According to ωB97M-V//r2SCAN+rVV10, the etch step (*N)2(*NH)Si(NH2) + HCl(g) → (*N)2(*NH)SiCl + NH3(g) (HCl replacing NH2) on β-Si₃N₄(0001) with a NH₂ coverage of 6.0 nm⁻² and a NH coverage of 6.0 nm⁻² (1.50 nm² cell) (remark: r2SCAN+rVV10 missed its lab check on barriers; a higher saddle may lie on the way; the saddle covers only a later part of the step; the saddle covers only part of the step) has a reverse barrier (from the adsorbed products) of 1.52 eV.
According to r2SCAN+rVV10, the reaction Si2H5* → SiH2* + SiH3* (decomposition of an adsorbed fragment; the group's SiH3 moves to a surface Si atom that is two bonds from its site, and its Si atom bonds to a surface Ge atom that is two bonds from its site) at the two atoms of one dimer (Si-Si2H5 and Si-H) on otherwise clean Si0.5Ge0.5(001)-2×1, strained to the lattice of Si (−2.0%) (2.36 nm² cell) (remark: this method missed its lab check on barriers; a lower path may exist; one random arrangement of the alloy; other bonds change too; the product isn't quite the equation's; the reference surface isn't in its lowest form) has a reverse barrier of 0.34 eV.
According to r2SCAN+rVV10, the ligand transfer O* + SiF4 → O-SiF3* + F*, which hands F to a top Zr atom (originally bonded to 6 O) on bare m-ZrO₂(1̄11) surface (1.33 nm² cell) (remark: not checked against measurements; a higher saddle may lie on the way; the saddle covers only a later part of the step; the saddle covers only part of the step) has a reverse barrier of 0.24 eV.
At the RPBE//r2SCAN+rVV10 level, the etch step (*Ge)GeCl3 → *GeCl + GeCl2(g) (GeCl2 leaving; once the site has reacted with 2 HCl) on (2×1)-reconstructed Ge(100) surface with each dimer atom capped by a single H (1.28 nm² cell) (remark: r2SCAN+rVV10 missed its lab check on barriers; may include the relief of strain in an etched pit) shows a reverse barrier (from the adsorbed products) of 0.64 eV.
At the HSE06-D3(BJ)//r2SCAN+rVV10 level, the etch step (*Si)(*SiH)2Si(OH) + H2O(g) + NH3(g) → (*SiH)2Si(OH)2 + *SiH + NH3(g) (H2O breaking the Si-Si back bond, with NH3 as the proton's relay) on (110)-oriented silicon in which every top surface atom carries one H atom (1.25 nm² cell) (remark: r2SCAN+rVV10 missed its lab check on barriers; a higher saddle may lie on the way; the saddle covers only a later part of the step; the saddle covers only part of the step) shows a reverse barrier (from the adsorbed products) of 1.33 eV.
According to RPBE//r2SCAN+rVV10, the ligand transfer O* + PCl3 → O-PCl2* + Cl*, which hands Cl to a top Mg atom (originally bonded to 5 O) on bare MgO(100) surface (1.41 nm² cell) (remark: not checked against measurements; a higher saddle may lie on the way; the saddle covers only a later part of the step; the saddle covers only part of the step; the saddle may be that of another motion) has a reverse barrier of 0.00 eV.
According to HSE06-D3(BJ)//r2SCAN+rVV10, the reaction O-AlMe(OiPr)* + NH2 → O-AlMe(OCMe2)* + NH3 (hydrogen abstraction by a radical; following O-H* + AlMe2(OiPr) → O-AlMe(OiPr)* + CH4; the grafted Al is bonded to one O and one OH of the surface) on SiO₂(101) (α-cristobalite, 4.9 single silanols/nm²) (1.63 nm² cell) (remark: not checked against measurements; depends by tenths of an eV on whether the radical is hydrogen-bonded; depends on whether the radical takes a hydrogen bond; other bonds change too; the saddle may be that of another motion) has a reverse barrier (from the adsorbed products) of 1.10 eV and an overall barrier (largest rise from any state to a later one, desorption included) of 1.08 eV.